Relaxed structures from a DFT study of Cr at the coincidence interface of Cu(111) with Si-terminated 3C-SiC(111)

They can include metastable forms and reference structures, such as a clean host or a free molecule. Learned potentials proposed many of the starting structures, and made any amorphous part.

A slab (C36CrCu91Si36, net moment 11.3 μB), relaxed in r2SCAN with the first 31 atoms held:
164
Lattice="8.8487 2.1895 0 -6.3205 6.5684 0 0 0 35.41" pbc="T T F"
Si -2.102 2.193 14.074
Si 0.854 2.906 14.081
Si 3.801 3.646 14.077
Si -4.214 4.379 14.081
Si -1.255 5.105 14.096
Si 1.691 5.828 14.074
Si -6.311 6.565 14.053
Si -3.354 7.295 14.074
Si -0.404 8.031 14.081
C 4.23 1.941 14.643
C 2.111 4.127 14.643
C 5.064 4.869 14.643
C 1.278 1.195 14.693
C 7.186 2.686 14.693
C -0.829 3.401 14.708
C -2.944 5.589 14.708
C 0.008 6.327 14.708
C 2.941 7.057 14.693
Cu -1.25 2.238 16.516
Cu -0.014 4.308 16.505
Cu -2.566 4.429 16.505
Cu -3.741 6.535 16.516
Cu 1.226 6.544 16.516
Cu -6.311 6.565 16.517
Cu -1.185 6.579 16.505
Cu 1.317 2.078 16.568
Cu 3.895 2.175 16.596
Cu 6.401 2.278 16.568
Cu 2.481 4.3 16.596
Cu 5.029 4.463 16.596
Cu 3.686 6.581 16.568
Si -2.099 2.188 6.505
Si 0.851 2.918 6.506
Si 3.801 3.646 6.503
Si -4.202 4.375 6.506
Si -1.255 5.105 6.501
Si 1.694 5.833 6.505
Si -6.312 6.565 6.502
Si -3.36 7.295 6.506
Si -0.414 8.023 6.506
C 1.273 1.213 7.109
C 4.223 1.943 7.118
C 7.172 2.673 7.11
C -0.834 3.403 7.114
C 2.116 4.132 7.118
C 5.065 4.862 7.118
C -2.94 5.592 7.114
C 0.009 6.321 7.114
C 2.959 7.051 7.11
Si 1.274 1.213 9.018
Si 4.223 1.943 9.024
Si 7.172 2.673 9.018
Si -0.835 3.403 9.023
Si 2.116 4.132 9.024
Si 5.065 4.863 9.024
Si -2.939 5.593 9.023
Si 0.009 6.321 9.023
Si 2.959 7.051 9.018
C -0.412 1.699 9.637
C 2.536 2.427 9.643
C 5.489 3.159 9.643
C -2.519 3.891 9.647
C 0.429 4.618 9.647
C 3.379 5.35 9.643
C -4.627 6.079 9.636
C -1.675 6.807 9.647
C 1.274 7.538 9.637
Si -0.412 1.7 11.539
Si 2.538 2.428 11.547
Si 5.488 3.161 11.547
Si 3.378 5.349 11.547
Si -4.625 6.078 11.539
Si 1.272 7.538 11.539
Si -2.521 3.892 11.553
Si 0.429 4.616 11.553
Si -1.673 6.808 11.553
C -2.092 2.188 12.164
C 0.85 2.909 12.166
C 3.801 3.646 12.157
C -4.209 4.381 12.166
C -1.255 5.105 12.182
C 1.69 5.839 12.164
C -6.311 6.565 12.155
C -3.363 7.289 12.164
C -0.405 8.026 12.167
Cu -0.009 1.449 18.611
Cu 2.555 1.457 18.619
Cu 5.098 1.454 18.614
Cu -1.279 3.647 18.587
Cu 1.256 3.616 18.613
Cu 3.802 3.643 18.63
Cu 6.319 3.659 18.622
Cu 0.018 5.812 18.586
Cu 2.532 5.816 18.621
Cu -5.043 5.851 18.611
Cu -2.505 5.853 18.586
Cu 5.051 5.862 18.614
Cu 1.288 8.01 18.612
Cu 1.27 0.722 20.678
Cu -2.526 2.914 20.679
Cu -0.005 2.904 20.671
Cu 2.531 2.907 20.687
Cu 5.067 2.909 20.692
Cu 7.592 2.905 20.681
Cu -3.783 5.111 20.674
Cu -1.259 5.099 20.659
Cu 1.269 5.091 20.672
Cu 3.802 5.101 20.691
Cu -2.515 7.292 20.674
Cu 0.017 7.282 20.671
Cu 2.541 7.288 20.68
Cu -1.266 2.171 22.741
Cu 1.26 2.172 22.741
Cu 3.793 2.177 22.743
Cu 6.327 2.172 22.742
Cu -2.527 4.367 22.736
Cu -0.002 4.36 22.728
Cu 2.531 4.363 22.741
Cu 1.271 6.55 22.733
Cu -3.788 6.559 22.74
Cu -1.26 6.554 22.729
Cu 3.801 6.557 22.745
Cu 2.535 8.741 22.745
Cu 5.06 4.365 22.752
Cu -0.005 1.44 24.81
Cu 5.054 1.449 24.799
Cu 2.523 1.451 24.81
Cu -1.269 3.63 24.797
Cu 1.261 3.631 24.798
Cu 3.79 3.635 24.819
Cu 6.319 3.632 24.82
Cu -5.049 5.826 24.812
Cu -2.53 5.828 24.798
Cu 0 5.822 24.783
Cu 2.533 5.823 24.8
Cu 5.057 5.825 24.82
Cu 1.267 8.011 24.8
Cu -1.268 5.087 26.837
Cu 1.26 5.087 26.838
Cu -0.005 7.274 26.838
Cu 1.258 0.71 26.87
Cu -2.531 2.901 26.881
Cu -0.01 2.892 26.853
Cu 2.517 2.907 26.879
Cu 5.053 2.893 26.882
Cu 7.574 2.886 26.879
Cu -3.784 5.089 26.879
Cu 3.784 5.087 26.882
Cu -2.536 7.283 26.854
Cu 2.533 7.276 26.855
Cu 6.313 2.142 28.944
Cu -1.273 2.153 28.916
Cu 1.253 2.164 28.914
Cu 3.779 2.174 28.918
Cu -0.006 4.33 28.878
Cu -2.513 4.364 28.944
Cu 2.506 4.368 28.945
Cu 5.052 4.354 28.92
Cu 3.8 6.546 28.917
Cu -3.798 6.551 28.914
Cu -1.291 6.558 28.877
Cu 1.282 6.556 28.877
Cu 2.527 8.731 28.915
Cr -0.006 5.818 30.936

A slab (C36CrCu91Si36, net moment 11.3 μB), relaxed in r2SCAN with the first 31 atoms held:
164
Lattice="8.8487 2.1895 0 -6.3205 6.5684 0 0 0 35.41" pbc="T T F"
Si -2.102 2.193 14.074
Si 0.854 2.906 14.081
Si 3.801 3.646 14.077
Si -4.214 4.379 14.081
Si -1.255 5.105 14.096
Si 1.691 5.828 14.074
Si -6.311 6.565 14.053
Si -3.354 7.295 14.074
Si -0.404 8.031 14.081
C 4.23 1.941 14.643
C 2.111 4.127 14.643
C 5.064 4.869 14.643
C 1.278 1.195 14.693
C 7.186 2.686 14.693
C -0.829 3.401 14.708
C -2.944 5.589 14.708
C 0.008 6.327 14.708
C 2.941 7.057 14.693
Cu -1.25 2.238 16.516
Cu -0.014 4.308 16.505
Cu -2.566 4.429 16.505
Cu -3.741 6.535 16.516
Cu 1.226 6.544 16.516
Cu -6.311 6.565 16.517
Cu -1.185 6.579 16.505
Cu 1.317 2.078 16.568
Cu 3.895 2.175 16.596
Cu 6.401 2.278 16.568
Cu 2.481 4.3 16.596
Cu 5.029 4.463 16.596
Cu 3.686 6.581 16.568
Si -2.099 2.188 6.505
Si 0.851 2.918 6.506
Si 3.801 3.646 6.503
Si -4.203 4.375 6.506
Si -1.255 5.105 6.501
Si 1.693 5.833 6.505
Si -6.312 6.565 6.502
Si -3.36 7.295 6.505
Si -0.414 8.023 6.506
C 1.273 1.213 7.109
C 4.223 1.943 7.118
C 7.172 2.673 7.109
C -0.835 3.403 7.114
C 2.116 4.132 7.118
C 5.065 4.862 7.118
C -2.94 5.592 7.114
C 0.009 6.321 7.114
C 2.959 7.051 7.109
Si 1.274 1.213 9.018
Si 4.223 1.943 9.024
Si 7.171 2.673 9.018
Si -0.835 3.403 9.023
Si 2.115 4.131 9.024
Si 5.065 4.863 9.024
Si -2.939 5.592 9.023
Si 0.009 6.32 9.023
Si 2.959 7.051 9.018
C -0.412 1.699 9.636
C 2.536 2.427 9.643
C 5.489 3.159 9.643
C -2.519 3.891 9.647
C 0.429 4.618 9.647
C 3.378 5.35 9.643
C -4.627 6.079 9.636
C -1.675 6.807 9.647
C 1.274 7.538 9.636
Si -0.412 1.7 11.539
Si 2.538 2.428 11.547
Si 5.488 3.161 11.547
Si 3.378 5.349 11.547
Si -4.625 6.078 11.538
Si 1.272 7.538 11.538
Si -2.521 3.892 11.553
Si 0.429 4.616 11.553
Si -1.673 6.808 11.553
C -2.092 2.188 12.164
C 0.85 2.909 12.166
C 3.801 3.646 12.157
C -4.209 4.381 12.166
C -1.255 5.105 12.182
C 1.69 5.839 12.164
C -6.311 6.565 12.154
C -3.363 7.289 12.164
C -0.406 8.026 12.166
Cu -0.009 1.449 18.612
Cu 2.554 1.457 18.621
Cu 5.098 1.454 18.614
Cu -1.278 3.648 18.587
Cu 1.257 3.617 18.613
Cu 3.802 3.644 18.63
Cu 6.319 3.658 18.622
Cu 0.019 5.812 18.586
Cu 2.531 5.816 18.621
Cu -5.043 5.852 18.611
Cu -2.506 5.853 18.586
Cu 5.051 5.862 18.614
Cu 1.288 8.01 18.611
Cu 1.268 0.724 20.68
Cu -2.526 2.914 20.675
Cu -0.004 2.905 20.671
Cu 2.532 2.909 20.689
Cu 5.067 2.906 20.691
Cu 7.591 2.904 20.681
Cu -3.784 5.111 20.673
Cu -1.258 5.1 20.657
Cu 1.27 5.092 20.674
Cu 3.801 5.102 20.69
Cu -2.515 7.291 20.674
Cu 0.018 7.281 20.672
Cu 2.54 7.289 20.681
Cu -1.265 2.17 22.737
Cu 1.26 2.174 22.744
Cu 3.794 2.176 22.744
Cu 6.328 2.169 22.744
Cu -2.526 4.367 22.729
Cu 0 4.362 22.729
Cu 2.531 4.366 22.745
Cu 5.061 4.363 22.744
Cu -3.791 6.559 22.738
Cu -1.258 6.554 22.729
Cu 1.272 6.552 22.739
Cu 3.798 6.559 22.745
Cu 2.532 8.742 22.751
Cu -0.003 1.443 24.814
Cu 2.522 1.448 24.81
Cu 5.055 1.444 24.803
Cu -1.266 3.63 24.787
Cu 1.262 3.637 24.803
Cu 3.791 3.635 24.814
Cu 6.32 3.628 24.81
Cu -5.057 5.827 24.816
Cu -2.532 5.827 24.788
Cu 0.004 5.825 24.789
Cu 2.532 5.828 24.812
Cu 5.057 5.824 24.803
Cu 1.266 8.012 24.817
Cu -1.269 5.086 26.823
Cu 1.262 0.706 26.882
Cu -2.528 2.894 26.856
Cu -0.008 2.898 26.858
Cu 2.519 2.9 26.871
Cu 5.051 2.891 26.871
Cu 7.58 2.902 26.883
Cu -3.795 5.09 26.858
Cu 1.26 5.093 26.858
Cu 3.794 5.09 26.872
Cu -2.538 7.273 26.856
Cu -0.003 7.274 26.859
Cu 2.52 7.276 26.883
Cu -1.268 2.183 28.943
Cu 1.262 2.16 28.915
Cu 3.786 2.166 28.912
Cu 6.319 2.17 28.916
Cu -2.553 4.343 28.881
Cu 0.015 4.344 28.883
Cu 2.525 4.355 28.912
Cu 5.051 4.353 28.913
Cu -3.783 6.534 28.942
Cu 1.244 6.537 28.944
Cu 3.781 6.545 28.916
Cu -1.269 6.566 28.882
Cu 2.522 8.734 28.921
Cr -1.273 5.084 30.945

A slab (C36CrCu90Si36, net moment 8.5 μB), relaxed in r2SCAN with the first 31 atoms held:
163
Lattice="8.8487 2.1895 0 -6.3205 6.5684 0 0 0 35.41" pbc="T T F"
Si -2.102 2.193 14.074
Si 0.854 2.906 14.081
Si 3.801 3.646 14.077
Si -4.214 4.379 14.081
Si -1.255 5.105 14.096
Si 1.691 5.828 14.074
Si -6.311 6.565 14.053
Si -3.354 7.295 14.074
Si -0.404 8.031 14.081
C 4.23 1.941 14.643
C 2.111 4.127 14.643
C 5.064 4.869 14.643
C 1.278 1.195 14.693
C 7.186 2.686 14.693
C -0.829 3.401 14.708
C -2.944 5.589 14.708
C 0.008 6.327 14.708
C 2.941 7.057 14.693
Cu -1.25 2.238 16.516
Cu -0.014 4.308 16.505
Cu -2.566 4.429 16.505
Cu -3.741 6.535 16.516
Cu 1.226 6.544 16.516
Cu -6.311 6.565 16.517
Cu -1.185 6.579 16.505
Cu 1.317 2.078 16.568
Cu 3.895 2.175 16.596
Cu 6.401 2.278 16.568
Cu 2.481 4.3 16.596
Cu 5.029 4.463 16.596
Cu 3.686 6.581 16.568
Cr 4.223 1.944 4.654
Si 3.004 0.768 6.479
Si 5.85 1.472 6.479
Si 0.863 2.914 6.495
Si 3.816 3.587 6.482
Si -4.199 4.374 6.516
Si 6.741 4.368 6.495
Si -1.258 5.118 6.494
Si 1.692 5.831 6.516
Si -6.312 6.569 6.515
C 1.285 1.211 7.095
C 7.163 2.665 7.095
C -0.834 3.403 7.079
C 2.127 4.128 7.101
C 5.058 4.854 7.101
C -2.941 5.604 7.1
C 0.005 6.332 7.1
C 2.959 7.051 7.102
C 4.224 1.942 7.265
Si 1.279 1.215 9.01
Si 7.166 2.672 9.011
Si -0.834 3.403 9.006
Si 2.119 4.127 9.017
Si 5.064 4.857 9.017
Si -2.937 5.598 9.015
Si 0.005 6.325 9.015
Si 2.959 7.051 9.019
Si 4.224 1.943 9.085
C -0.412 1.699 9.623
C -2.519 3.891 9.633
C 0.429 4.618 9.633
C 3.379 5.349 9.638
C -4.625 6.08 9.633
C 1.273 7.539 9.633
C 2.527 2.43 9.666
C 5.496 3.166 9.666
C -1.672 6.798 9.671
Si -0.412 1.702 11.532
Si -2.519 3.891 11.546
Si 0.428 4.615 11.546
Si 3.378 5.348 11.544
Si -4.624 6.079 11.536
Si 1.271 7.538 11.536
Si 2.532 2.429 11.556
Si 5.493 3.165 11.556
Si -1.672 6.802 11.561
C -2.089 2.191 12.167
C 0.845 2.91 12.17
C 3.801 3.646 12.161
C -4.209 4.38 12.163
C -1.254 5.101 12.185
C 1.689 5.839 12.161
C -6.311 6.566 12.152
C -3.363 7.289 12.168
C -0.405 8.026 12.171
Cu -0.008 1.449 18.612
Cu 2.555 1.456 18.62
Cu 5.098 1.454 18.613
Cu -1.279 3.648 18.587
Cu 1.256 3.617 18.614
Cu 3.801 3.644 18.629
Cu 6.319 3.659 18.622
Cu 0.018 5.812 18.587
Cu 2.531 5.816 18.62
Cu -5.043 5.851 18.611
Cu -2.504 5.853 18.587
Cu 5.05 5.862 18.613
Cu 1.288 8.011 18.612
Cu 1.269 0.722 20.679
Cu -2.526 2.915 20.676
Cu -0.005 2.905 20.673
Cu 2.532 2.906 20.688
Cu 5.066 2.907 20.689
Cu 7.589 2.906 20.68
Cu -3.783 5.111 20.673
Cu -1.257 5.1 20.661
Cu 1.268 5.09 20.674
Cu 3.8 5.101 20.687
Cu -2.512 7.29 20.675
Cu 0.016 7.281 20.672
Cu 2.539 7.287 20.68
Cu -1.266 2.175 22.74
Cu 1.263 2.174 22.742
Cu 3.796 2.176 22.747
Cu 6.323 2.172 22.741
Cu -2.524 4.371 22.735
Cu 0.001 4.362 22.736
Cu 2.531 4.364 22.739
Cu 5.058 4.367 22.741
Cu 1.269 6.55 22.736
Cu -3.785 6.56 22.738
Cu -1.256 6.555 22.736
Cu 3.799 6.559 22.737
Cu 2.531 8.743 22.741
Cu -0.005 1.443 24.801
Cu 2.529 1.447 24.814
Cu 5.054 1.445 24.814
Cu -1.266 3.634 24.8
Cu 1.269 3.629 24.802
Cu 3.791 3.631 24.813
Cu 6.312 3.63 24.802
Cu -5.055 5.828 24.798
Cu -2.526 5.832 24.802
Cu 0.003 5.822 24.802
Cu 2.531 5.822 24.798
Cu 5.055 5.826 24.801
Cu 1.261 8.009 24.799
Cu 7.575 2.897 26.846
Cu -3.792 5.09 26.846
Cu 1.262 5.082 26.848
Cu 2.526 7.276 26.847
Cu 1.265 0.714 26.858
Cu -2.531 2.894 26.85
Cu -0.003 2.901 26.85
Cu 2.544 2.885 26.897
Cu 5.032 2.886 26.896
Cu -1.272 5.086 26.851
Cu 3.79 5.079 26.859
Cu -2.532 7.298 26.896
Cu -0.012 7.277 26.86
Cu -1.278 2.165 28.897
Cu 1.235 2.166 28.87
Cu 6.34 2.163 28.87
Cu 0 4.348 28.9
Cu -2.528 4.363 28.899
Cu 2.513 4.379 28.871
Cu 5.064 4.377 28.872
Cu -3.811 6.525 28.868
Cu -1.255 6.523 28.872
Cu 3.785 6.54 28.898
Cu 1.258 6.551 28.898
Cu 2.529 8.734 28.896
